Simulation summary

the gas-phase insertion VOCl3 + SiH2 → VO(SiH2Cl)Cl2 by transition-state theory with Eckart tunneling on ωB97M-V//ωB97X-D3(BJ) (remark: this method missed its lab check on rates; overstated, as the saddle lies below the reactants; may be far slower at low pressure) => log10 of the reaction probability per collision (100 °C, high-pressure limit) -1.0, log10 of the reaction probability per collision (200 °C, high-pressure limit) -1.7, log10 of the reaction probability per collision (300 °C, high-pressure limit) -2.1, log10 of the reaction probability per collision (400 °C, high-pressure limit) -2.4
clean TiN(100) surface, reaction [C5H9O2]* + Ru(EtCp)2 → EtCp* + [C5H9O2]Ru(EtCp)* (Ru(EtCp)2 = bis(ethylcyclopentadienyl)ruthenium) at a full inhibitor layer of pivalic acid (bound by tBuCOOH → C5H9O2* + ½ H2; 3.9 per nm²), less one molecule per cell,, 1.78 nm² cell, gas at 10 Pa by transition-state theory on r²SCAN+rVV10 (remark: not checked against measurements; a lower path may exist; a structure isn't fully relaxed; from a constrained structure, not a true saddle; with estimated vibrations) => log10 of the reaction probability per collision (250 °C) -69.1
bare Mo(110), reaction Mo(NMe2)4 → C8H23MoN4* + H* (by C-H scission; Mo(NMe2)4 = tetrakis(dimethylamido)molybdenum) at a full inhibitor layer of butanethiol (bound by BuSH → C4H9S* + ½ H2; 5.9 per nm²), less one molecule per cell,, 1.54 nm² cell, gas at 10 Pa by transition-state theory on r²SCAN+rVV10 (remark: not checked against measurements; a higher saddle may lie on the way; an unconfirmed saddle; with estimated vibrations) => log10 of the reaction probability per collision (250 °C) -35.4
gas-phase reaction between VOCl3 and SiH4 yielding the addition product VH(SiH3O)Cl3 by transition-state theory with Eckart tunneling on ωB97M-V//ωB97X-D3(BJ) (remark: not checked against measurements; may be far slower at low pressure) => log10 of the reaction probability per collision (100 °C, high-pressure limit) -19.1, log10 of the reaction probability per collision (200 °C, high-pressure limit) -15.9, log10 of the reaction probability per collision (300 °C, high-pressure limit) -13.8, log10 of the reaction probability per collision (400 °C, high-pressure limit) -12.3
vapor-phase conversion of SiH(CH3)3 and Al(CH3)3 into Si(CH3)4 and AlH(CH3)2 by exchange of ligands by transition-state theory with Eckart tunneling on ωB97M-V//ωB97X-D3(BJ) (remark: not checked against measurements) => log10 of the reaction probability per collision (100 °C, high-pressure limit) -19.3, log10 of the reaction probability per collision (200 °C, high-pressure limit) -16.5, log10 of the reaction probability per collision (300 °C, high-pressure limit) -14.7, log10 of the reaction probability per collision (400 °C, high-pressure limit) -13.3
gas-phase reaction MoOCl4 + SiF(OH)(OSiH3)2 → Mo(OSiF(OSiH3)2)(OH)Cl4, second reactant: a molecular model of a silanol beside a fluoride; surface modeled: silica by transition-state theory with Eckart tunneling on ωB97M-V//ωB97X-D3(BJ) (ωB97X-V for some structures) (remark: not checked against measurements) => log10 of the reaction probability per collision (100 °C, high-pressure limit) -21.1, log10 of the reaction probability per collision (200 °C, high-pressure limit) -18.3, log10 of the reaction probability per collision (300 °C, high-pressure limit) -16.4, log10 of the reaction probability per collision (400 °C, high-pressure limit) -15.1
gas-phase reaction between WOF4 and SiH2Cl2 yielding the addition product W(SiH2ClO)ClF4 by transition-state theory with Eckart tunneling on ωB97M-V//ωB97X-D3(BJ) (remark: not checked against measurements; may be far slower at low pressure) => log10 of the reaction probability per collision (100 °C, high-pressure limit) -16.6, log10 of the reaction probability per collision (200 °C, high-pressure limit) -14.3, log10 of the reaction probability per collision (300 °C, high-pressure limit) -12.7, log10 of the reaction probability per collision (400 °C, high-pressure limit) -11.6
amorphous WO3 with 4.1 OH per nm² (a model of tungsten's native oxide), reaction O-H* + Si(nPr)(OMe)3 → O-Si(nPr)(OMe)2* + MeOH (Si(nPr)(OMe)3 = trimethoxy(propyl)silane), 1.46 nm² cell, gas at 10 Pa by transition-state theory on rev-vdW-DF2//r²SCAN+rVV10 (remark: this method missed its lab check on sticking probabilities; a higher saddle may lie on the way; an upper limit; no saddle was found; one patch of a glass that a learned potential made) => log10 of the reaction probability per collision (250 °C) 0.0
the gas-phase ligand exchange Cu(iPr-amd) + SiH2Cl2 → CuCl + SiH2ClN(C(CH3)(NCH(CH3)2))(CH(CH3)2), iPr-amd: N,N'-diisopropylacetamidinate by transition-state theory with Eckart tunneling on ωB97M-V//ωB97X-D3(BJ) (remark: not checked against measurements; a lower saddle may exist; overstated, as the saddle lies below the reactants; the pair may be trapped as a complex) => log10 of the reaction probability per collision (100 °C, high-pressure limit) -1.4, log10 of the reaction probability per collision (200 °C, high-pressure limit) -2.5, log10 of the reaction probability per collision (300 °C, high-pressure limit) -3.3, log10 of the reaction probability per collision (400 °C, high-pressure limit) -3.8
gas-phase reaction Mo(CO)5 + SiH3NHSiH3 → MoH(N(SiH3)2)(CO)5, second reactant: a molecular model of an imide bridge; surface modeled: silicon nitride by transition-state theory with Eckart tunneling on ωB97M-V//ωB97X-D3(BJ) (remark: not checked against measurements) => log10 of the reaction probability per collision (100 °C, high-pressure limit) -17.0, log10 of the reaction probability per collision (200 °C, high-pressure limit) -14.7, log10 of the reaction probability per collision (300 °C, high-pressure limit) -13.2, log10 of the reaction probability per collision (400 °C, high-pressure limit) -12.1
vapor-phase conversion of In(CH3)3 and SiCl4 into In(CH3)2Cl and SiCl3CH3 by exchange of ligands by transition-state theory with Eckart tunneling on ωB97M-V//ωB97X-D3(BJ) (remark: not checked against measurements) => log10 of the reaction probability per collision (100 °C, high-pressure limit) -19.6, log10 of the reaction probability per collision (200 °C, high-pressure limit) -16.8, log10 of the reaction probability per collision (300 °C, high-pressure limit) -14.9, log10 of the reaction probability per collision (400 °C, high-pressure limit) -13.5
vapor-phase conversion of TiF4 and SiH2Cl2 into TiClF3 and SiH2ClF by exchange of ligands by transition-state theory with Eckart tunneling on ωB97M-V//ωB97X-D3(BJ) (remark: not checked against measurements) => log10 of the reaction probability per collision (100 °C, high-pressure limit) -13.6, log10 of the reaction probability per collision (200 °C, high-pressure limit) -11.8, log10 of the reaction probability per collision (300 °C, high-pressure limit) -10.6, log10 of the reaction probability per collision (400 °C, high-pressure limit) -9.7
bare W(110), reaction Mo(PhEt)2 → C16H19Mo* + H* (by C-H scission; Mo(PhEt)2 = bis(ethylbenzene)molybdenum) at a full inhibitor layer of pyridine (bound by pyridine → C5H4N* + ½ H2; 4.7 per nm²), less one molecule per cell,, 1.48 nm² cell, gas at 10 Pa by transition-state theory on r²SCAN+rVV10 (remark: not checked against measurements; a spectator ligand has slipped on or left its metal; a structure isn't fully relaxed; other bonds change too; the inhibitors move aside, over an unknown barrier; with estimated vibrations) => log10 of the reaction probability per collision (250 °C) -2.3
amorphous Al2O3 surface with an OH density of 7.2 nm⁻², reaction Mo(C6H6)2 → Mo(C6H6)* + C6H6, 1.11 nm² cell, gas at 10 Pa by transition-state theory on HSE06-D3(BJ)//r²SCAN+rVV10 (remark: r2SCAN+rVV10 missed its lab check on sticking probabilities; a higher saddle may lie on the way; a lower path may exist; a structure isn't fully relaxed; an upper limit; one patch of a glass that a learned potential made; the slab has a lower form) => log10 of the reaction probability per collision (250 °C) -11.4
bare C54-TiSi2(001), reaction Hf(NO3)4 → HfN3O10* + NO2* (in which further bonds part too), 1.57 nm² cell, gas at 10 Pa by transition-state theory on optB88-vdW//r²SCAN+rVV10 (remark: r2SCAN+rVV10 missed its lab check on sticking probabilities; a lower, reacted state exists; an upper limit; no saddle was found; the slab has a lower form) => log10 of the reaction probability per collision (250 °C) 0.0
the gas-phase abstraction AlCl3 + SiH3 → AlCl2 + SiH3Cl by transition-state theory with Eckart tunneling on ωB97M-V//ωB97X-D3(BJ) => log10 of the reaction probability per collision (100 °C, high-pressure limit) -8.4, log10 of the reaction probability per collision (200 °C, high-pressure limit) -7.6, log10 of the reaction probability per collision (300 °C, high-pressure limit) -7.0, log10 of the reaction probability per collision (400 °C, high-pressure limit) -6.5
gas-phase ligand exchange Ir(acac)(CO)2 + AlI3 → IrI(CO)2 + Al(acac)I2, acac: acetylacetonate by transition-state theory with Eckart tunneling on ωB97M-V//ωB97X-D3(BJ) (remark: not checked against measurements; in ωB97M-V at 300 °C it's limited by collisions, so only an upper bound; one step's saddle wasn't found in DFT; overstated, as the saddle lies below the reactants) => log10 of the reaction probability per collision (100 °C, high-pressure limit) 0.0, log10 of the reaction probability per collision (200 °C, high-pressure limit) 0.0, log10 of the reaction probability per collision (300 °C, high-pressure limit) 0.0, log10 of the reaction probability per collision (400 °C, high-pressure limit) -0.1
amorphous Si3N4 surface with 4.3 NH2 nm⁻² and 4.3 NH nm⁻², reaction N-H* + GeCl4 → N-GeCl3* + HCl, 1.16 nm² cell, gas at 10 Pa by transition-state theory on r²SCAN+rVV10 (remark: this method missed its lab check on sticking probabilities; its edge-sharing tetrahedra may be unusually reactive; one patch of a glass that a learned potential made; the slab has a lower form) => log10 of the reaction probability per collision (250 °C) -2.2
gas-phase reaction Ru(C2H5)Cp(CO)2 + cyclo[OSiH2OSiH2OSiH2] → Ru(OSiH2OSiH2OSiH2CH2CH3)Cp(CO)2, second reactant: a molecular model of a siloxane ring of three Si; surface modeled: silica by transition-state theory with Eckart tunneling on ωB97M-V//ωB97X-D3(BJ) (remark: not checked against measurements; part of the path wasn't followed, so the barrier may be higher) => log10 of the reaction probability per collision (100 °C, high-pressure limit) -39.6, log10 of the reaction probability per collision (200 °C, high-pressure limit) -32.6, log10 of the reaction probability per collision (300 °C, high-pressure limit) -27.9, log10 of the reaction probability per collision (400 °C, high-pressure limit) -24.7
hydroxylated wurtzite ZnO(0001), with 5.6 bridging OH per nm², reaction Hf(NMe2)4 → Hf(NMe2)3* + NMe2* (with further changes of bonds; Hf(NMe2)4 = tetrakis(dimethylamido)hafnium), 1.08 nm² cell, gas at 10 Pa by transition-state theory on HSE06-D3(BJ)//r²SCAN+rVV10 (remark: r2SCAN+rVV10 missed its lab check on sticking probabilities; crowded by its periodic images; the polar slab has an unscreened field; the saddle may be that of another motion; with estimated vibrations) => log10 of the reaction probability per collision (250 °C) 0.0
amorphous SiO2 surface with an OH density of 4.1 nm⁻², reaction O-H* + Mo(NtBu)2(NMe2)2 → O-Mo(NtBu)2(NMe2)* + HNMe2 (Mo(NtBu)2(NMe2)2 = bis(tert-butylimido)bis(dimethylamido)molybdenum), 1.45 nm² cell, gas at 10 Pa by transition-state theory on r²SCAN+rVV10 (remark: this method missed its lab check on sticking probabilities; an upper limit; no saddle was found; one patch of a glass that a learned potential made; the slab has a lower form) => log10 of the reaction probability per collision (250 °C) 0.0
gas-phase reaction HfI4 + cyclo[NHSiH2NHSiH2] → Hf(NHSiH2NHSiH2I)I3, second reactant: a molecular model of a silazane ring of two Si; surface modeled: silicon nitride by transition-state theory with Eckart tunneling on ωB97M-V//ωB97X-D3(BJ) (remark: not checked against measurements; a structure keeps a stray imaginary mode; overstated, as the saddle lies below the reactants) => log10 of the reaction probability per collision (100 °C, high-pressure limit) -3.7, log10 of the reaction probability per collision (200 °C, high-pressure limit) -4.1, log10 of the reaction probability per collision (300 °C, high-pressure limit) -4.4, log10 of the reaction probability per collision (400 °C, high-pressure limit) -4.5
bare WC(0001), ending in W, reaction HfCl4 → HfCl3* + Cl*, 0.88 nm² cell, gas at 10 Pa by transition-state theory on r²SCAN+rVV10 (remark: this method missed its lab check on sticking probabilities; a higher saddle may lie on the way; a lower, reacted state exists; an upper limit; no saddle was found) => log10 of the reaction probability per collision (250 °C) 0.0
vapor-phase conversion of WBr5 and Si2H6 into WHBr4 and SiH3SiH2Br by exchange of ligands by transition-state theory with Eckart tunneling on ωB97M-V//ωB97X-D3(BJ) (remark: not checked against measurements; strong spin-orbit coupling is left out) => log10 of the reaction probability per collision (100 °C, high-pressure limit) -12.0, log10 of the reaction probability per collision (200 °C, high-pressure limit) -10.7, log10 of the reaction probability per collision (300 °C, high-pressure limit) -9.9, log10 of the reaction probability per collision (400 °C, high-pressure limit) -9.2
the gas-phase ligand exchange Ir(MeCp)(chd) + AlH3 → IrH(chd) + AlH2(MeCp), chd: 1,3-cyclohexadiene by transition-state theory with Eckart tunneling on ωB97M-V//ωB97X-D3(BJ) (remark: not checked against measurements; in ωB97M-V at 300 °C it's limited by the products' separation, so only an upper bound) => log10 of the reaction probability per collision (100 °C, high-pressure limit) -20.1, log10 of the reaction probability per collision (200 °C, high-pressure limit) -15.2, log10 of the reaction probability per collision (300 °C, high-pressure limit) -12.1, log10 of the reaction probability per collision (400 °C, high-pressure limit) -9.9
gas-phase reaction RuO4 + Si(NH2)(OSiH3)3 → RuO3(OSi(OSiH3)3)(NH2), second reactant: a molecular model of an amino group on oxide; surface modeled: silicon oxynitride by transition-state theory with Eckart tunneling on ωB97M-V//ωB97X-D3(BJ) (ωB97X-V for some structures) (remark: not checked against measurements; one step's saddle wasn't found in DFT) => log10 of the reaction probability per collision (100 °C, high-pressure limit) -17.9, log10 of the reaction probability per collision (200 °C, high-pressure limit) -15.6, log10 of the reaction probability per collision (300 °C, high-pressure limit) -14.1, log10 of the reaction probability per collision (400 °C, high-pressure limit) -13.0
bimolecular gas-phase abstraction [Ni(dmap)2] + H → [Ni(CH3N(CH2)CH2CH(CH3)O)(dmap)] + H2, dmap: 1-dimethylamino-2-propoxide by transition-state theory with Eckart tunneling on ωB97M-V//ωB97X-D3(BJ) (remark: not checked against measurements; spin-contaminated) => log10 of the reaction probability per collision (100 °C, high-pressure limit) -6.0, log10 of the reaction probability per collision (200 °C, high-pressure limit) -5.3, log10 of the reaction probability per collision (300 °C, high-pressure limit) -4.7, log10 of the reaction probability per collision (400 °C, high-pressure limit) -4.3
gas-phase reaction SiCl(CH3)3 + Si(OCH3)(OSiH3)3 → Si(CH3)3(OSi(OSiH3)3) + CH3Cl, second reactant: a molecular model of a methoxy group; surface modeled: silica by transition-state theory with Eckart tunneling on ωB97M-V//ωB97X-D3(BJ) (remark: not checked against measurements; one step's saddle wasn't found in DFT) => log10 of the reaction probability per collision (100 °C, high-pressure limit) -39.3, log10 of the reaction probability per collision (200 °C, high-pressure limit) -32.5, log10 of the reaction probability per collision (300 °C, high-pressure limit) -28.0, log10 of the reaction probability per collision (400 °C, high-pressure limit) -24.8
gas-phase reaction MoO2Br2 + cyclo[OSiH2OSiH2OSiH2OSiH2] → MoO2(OSiH2OSiH2OSiH2OSiH2Br)Br, second reactant: a molecular model of a siloxane ring of four Si; surface modeled: silica by transition-state theory with Eckart tunneling on ωB97M-V//ωB97X-D3(BJ) (remark: not checked against measurements) => log10 of the reaction probability per collision (100 °C, high-pressure limit) -19.6, log10 of the reaction probability per collision (200 °C, high-pressure limit) -16.9, log10 of the reaction probability per collision (300 °C, high-pressure limit) -15.2, log10 of the reaction probability per collision (400 °C, high-pressure limit) -13.9
gas-phase reaction C6H5NH2 + cyclo[OSiH2OSiH2OSiH2] → C6H5NHSiH2OSiH2OSiH2OH, second reactant: a molecular model of a siloxane ring of three Si; surface modeled: silica by transition-state theory with Eckart tunneling on ωB97M-V//ωB97X-D3(BJ) (remark: not checked against measurements) => log10 of the reaction probability per collision (100 °C, high-pressure limit) -22.1, log10 of the reaction probability per collision (200 °C, high-pressure limit) -18.7, log10 of the reaction probability per collision (300 °C, high-pressure limit) -16.5, log10 of the reaction probability per collision (400 °C, high-pressure limit) -14.9
reaction TaCl5(g) + SiH4(g) → Ta(SiH3)Cl4(g) + HCl(g) by transition-state theory with Eckart tunneling on ωB97M-V//ωB97X-D3(BJ) (remark: not checked against measurements) => log10 of the reaction probability per collision (100 °C, high-pressure limit) -24.2, log10 of the reaction probability per collision (200 °C, high-pressure limit) -19.7, log10 of the reaction probability per collision (300 °C, high-pressure limit) -16.8, log10 of the reaction probability per collision (400 °C, high-pressure limit) -14.7
amorphous Ta2O5 surface with an OH density of 4.7 nm⁻², reaction [C2H5O]* + MoO2Cl2 → Cl* + [C2H5O]MoO2Cl at a full inhibitor layer of ethanol (bound by EtOH + OH* → C2H5O* + H2O; 4.7 per nm²), less one molecule per cell,, 1.27 nm² cell, gas at 10 Pa by transition-state theory on ωB97M-V//r²SCAN+rVV10 (remark: not checked against measurements; no saddle was found; one patch of a glass that a learned potential made; the products lie above the transition state; the slab has a lower form; with estimated vibrations) => log10 of the reaction probability per collision (400 °C) -0.5